Calculated properties

An In atom (bonded to 6 O; to 5 O without the defect; 2.87 Å from the defect) at interstitial H (charge -1; as a hydroxyl; nearest metals Ga at 2.5 Å, Zn at 2.6 Å, Zn at 2.7 Å, In at 2.7 Å and Zn at 2.8 Å) in InGaZnO₄ (amorphous, quench rate = 270 K/ps) was studied in r2SCAN meta-GGA (remark: such values missed their lab check, which had only other elements; a learned potential made the glass; it may ionize in a larger cell; metals trap two of the electrons, and in HSE06 such forms are almost never as stable as charge +1; includes a lasting rearrangement of the glass), where its QCC C_Q for In-115 equals 267 MHz and its quadrupole asymmetry parameter η equals 0.51.
Within HSE06 on r2SCAN geometries, an In atom (with a share of the trapped electrons; neighbours O at 2.13, 2.14, 2.34 and 2.39 Å; nearest metal Ga at 2.68 Å; 1.66 Å from the defect) at an O vacancy (charge 0; the missing O was bonded to 1 In and 2 Ga; nearest metals Ga at 1.6 Å, In at 1.7 Å, Ga at 2.4 Å, Zn at 2.6 Å and In at 3.4 Å) in a-In–Ga–Zn–O with cation ratio In:Ga:Zn = 3:1:1 (remark: such values missed their lab check, which had only other elements; a learned potential made the glass; the sign means little, as η is near 1) is found to have a QCC C_Q for In-115 of 302 MHz and a quadrupole asymmetry parameter η of 0.95.
An In atom (bonded to 6 O; 3.89 Å from the defect) at interstitial H (charge -1; as H on metal; nearest metals In at 1.8 Å, In at 1.9 Å, Ga at 2.7 Å, Ga at 3.2 Å and In at 3.4 Å) in a-In–Ga–Zn–O with cation ratio In:Ga:Zn = 2:2:1 was studied in HSE06 on r2SCAN geometries (remark: such values missed their lab check, which had only other elements; a learned potential made the glass; usually not the lowest form at this charge; the sign means little, as η is near 1), where its QCC C_Q for In-115 equals 164 MHz.
An In atom (neighbours O at 2.11, 2.14, 2.21, 2.25 and 2.27 Å; H at 2.00 Å; nearest metal Ga at 3.19 Å; 2.0 Å from the defect) at interstitial H (charge -1; as H on metal; nearest metals In at 2.0 Å, In at 2.1 Å, In at 2.3 Å, Zn at 2.8 Å and Ga at 3.4 Å) in a-In–Ga–Zn–O with cation ratio In:Ga:Zn = 5:1:3 was studied in HSE06 on r2SCAN geometries (remark: such values missed their lab check, which had only other elements; a learned potential made the glass; usually not the lowest form at this charge), where its QCC C_Q for In-115 equals 192 MHz and its quadrupole asymmetry parameter η equals 0.44.